DFT results

| Compound | Symmetry | Case | Theory | Cohesion energy [eV per atom] | observed |
|---|---|---|---|---|---|
| α-La$_{2}$S$_{3}$ | - | - | r2SCAN meta-GGA | 5.85 | La2S3 (phase not stated): cohesive energy = 6.04 eV per atom (heats of formation) |
| tolbachite (CuCl$_{2}$) | - | - | r2SCAN meta-GGA | 2.90 | cohesive energy = 2.85 eV per atom (heats of formation) |
| LaAl | Cmcm | - | r2SCAN+rVV10 | 4.45 | - |
| rhombohedral lithium nitrate | R-3c, #167 | - | r2SCAN+rVV10 | 4.08 | - |
| nichromite (NiCr$_{2}$O$_{4}$) | - | - | r2SCAN+rVV10 | 5.48 | - |
| ScAg$_{2}$ | I4/mmm | - | r2SCAN+rVV10 | 3.81 | - |
| α-Pt$_{2}$Si | - | - | r2SCAN+rVV10 | 6.44 | - |
| Mn2Al3Si3O11(OH)3 | P21/m | - | r2SCAN meta-GGA | 5.73 | - |
| skutterudite CeOs$_{4}$P$_{12}$ | - | - | r2SCAN meta-GGA | 5.24 | - |
| Na$_{2}$Te | Fm$\bar{3}$m | cell and ions relaxed in r2SCAN+rVV10 | diffusion Monte Carlo | 2.69 | cohesive energy = 2.52 eV per atom (heats of formation) |
| 1T-SnSe$_{2}$ | - | - | r2SCAN meta-GGA | 3.20 | cohesive energy = 3.03 eV per atom (heats of formation) |
| Zn2PN3 | Cmc21 | - | r2SCAN meta-GGA | 4.00 | - |
| M'-type YTaO$_{4}$ | - | - | r2SCAN+rVV10 | 7.63 | - |
| rhombohedral Bi$_{2}$Se$_{3}$ | R$\bar{3}$m | - | r2SCAN+rVV10 | 3.08 | cohesive energy = 2.62 eV per atom (heats of formation) |
| ZrI$_{3}$ | Pmmn | - | r2SCAN+rVV10 | 3.70 | - |
| orthorhombic α-CuSCN | - | - | r2SCAN+rVV10 | 4.78 | - |
| RbPb$_{2}$Cl$_{5}$ | P2$_{1}$/c | - | r2SCAN+rVV10 | 3.40 | - |
| Cs2ZnSn3Se8 | P212121 | - | r2SCAN meta-GGA | 3.16 | - |
| LaCu2 | P6/mmm | - | r2SCAN meta-GGA | 4.10 | - |
| orthorhombic Ruddlesden–Popper La$_{4}$Ni$_{3}$O$_{10}$ | Cmce | - | r2SCAN+rVV10 | 6.30 | - |
| hexagonal CdS | - | - | r2SCAN meta-GGA | 2.82 | cohesive energy = 128 kcal/mol, or 2.78 eV per atom |
| Mg2Cu | Fddd | - | r2SCAN meta-GGA | 2.53 | - |
| L10 PtHg | - | - | r2SCAN+rVV10 | 3.48 | - |
| YSAG (Y$_{3}$Sc$_{2}$Al$_{3}$O$_{12}$) | - | - | r2SCAN meta-GGA | 6.96 | - |
| NaCl-type LaP | - | - | r2SCAN meta-GGA | 5.49 | cohesive energy = 1050 kJ/mol (heats of formation) |
| LuN | Fm$\bar{3}$m | - | r2SCAN meta-GGA | 6.58 | - |
| Cd$_{2}$Re$_{2}$O$_{7}$ | Fd$\bar{3}$m | - | r2SCAN meta-GGA | 4.92 | - |
| LaIr$_{3}$ | R$\bar{3}$m | - | r2SCAN meta-GGA | 6.91 | - |
| CsCuZrS$_{3}$ | Cmcm | - | r2SCAN meta-GGA | 4.68 | - |
| V$_{5}$Ge$_{3}$ | I4/mcm | - | r2SCAN meta-GGA | 4.80 | - |
| MnV2O4 | Fd-3m | - | r2SCAN+rVV10 | 6.05 | - |
| BN | F-43m | - | r2SCAN+rVV10 | 6.94 | cohesive energy = 309 kcal/mol, or 6.7 eV per atom (cubic, four-coordinate structure) |